Calculated properties

According to AMSET without the carriers' screening of phonons (r2SCAN's bands fitted to HSE06's, with spin-orbit coupling), Zn2Ge2AsP3 (space group C2) has an AMSET-predicted Seebeck coefficient α at n_h = 10¹⁹ cm⁻³ and T = 900 K of 462 μV K⁻¹, a hole POP scattering rate at 900 K (undoped crystal) of 40.6 per ps, a Fröhlich scattering fraction for holes in the impurity-free crystal at 900 K of 84 % and a σ (p = 10¹⁹ cm⁻³, 900 K, AMSET) of 85 S/cm.

According to AMSET without the carriers' screening of phonons (r2SCAN's bands fitted to HSE06's, without spin-orbit coupling), Sr3(BO3)As (space group P63/mmc) (temperature: 900, bands: hse06, carriers: holes, doping: 19) has an AMSET-predicted Seebeck coefficient α at n_h = 10¹⁹ cm⁻³ and T = 900 K of 554 μV K⁻¹, a maximum p-type power factor at 900 K from AMSET of 3.3 μW/(cm K²), an AMSET best-axis power factor S²σ at optimal hole doping at 900 K of 7.5 μW/(cm K²), an AMSET peak σS² along the most favorable axis divided by σS² along the least favorable axis at equal p-type doping and 900 K of 6.0 and a p-type zT_max at 900 K for an assumed κ_lat of 0.28.

At the AMSET without the carriers' screening of phonons (r2SCAN's bands fitted to HSE06's, with spin-orbit coupling) level, Ag2InGaTe4 (space group I-4) shows an AMSET-predicted Seebeck coefficient α at n_h = 10¹⁹ cm⁻³ and T = 900 K of 418 μV K⁻¹, a hole POP scattering rate at 900 K (undoped crystal) of 96.4 per ps and a Fröhlich scattering fraction for holes in the impurity-free crystal at 900 K of 87 %.

According to AMSET without the carriers' screening of phonons (r2SCAN's bands fitted to HSE06's, without spin-orbit coupling), Cu2Ga2SeS3 (space group C2) (temperature: 900, bands: hse06, carriers: holes, doping: 19) has an AMSET-predicted Seebeck coefficient α at n_h = 10¹⁹ cm⁻³ and T = 900 K of 526 μV K⁻¹, a maximum p-type power factor at 900 K from AMSET of 28.3 μW/(cm K²), an AMSET best-axis power factor S²σ at optimal hole doping at 900 K of 29.2 μW/(cm K²), an AMSET peak σS² along the most favorable axis divided by σS² along the least favorable axis at equal p-type doping and 900 K of 1.1 and a p-type zT_max at 900 K for an assumed κ_lat of 1.23.

At the AMSET without the carriers' screening of phonons (r2SCAN's bands fitted to HSE06's, without spin-orbit coupling) level, NaBeSb (space group P63/mmc) (temperature: 900, bands: hse06, carriers: holes, doping: 19) shows an AMSET-predicted Seebeck coefficient α at n_h = 10¹⁹ cm⁻³ and T = 900 K of 477 μV K⁻¹, a maximum p-type power factor at 900 K from AMSET of 40.4 μW/(cm K²), an AMSET best-axis power factor S²σ at optimal hole doping at 900 K of 53.1 μW/(cm K²), an AMSET peak σS² along the most favorable axis divided by σS² along the least favorable axis at equal p-type doping and 900 K of 2.8 and a p-type zT_max at 900 K for an assumed κ_lat of 1.26.